Calculated properties

| formula | space group | case | method | distance between the B-As neighbours that the load stretches most (at 12.5% tensile strain) [Å] | distance between the B-As neighbours that the load stretches most (at 15% tensile strain) [Å] | distance between the B-As neighbours that the load stretches most (at 17.5% tensile strain) [Å] | distance between the B-As neighbours that the load stretches most (at 20% tensile strain) [Å] |
|---|---|---|---|---|---|---|---|
| BAs | F-43m | under a constant hydrostatic pressure of 4 GPa, in tension along [111], other stresses relaxed, stress and strain counted from the hydrostatic state | r2SCAN meta-GGA | 2.308 | 2.383 | 2.467 | 2.581 |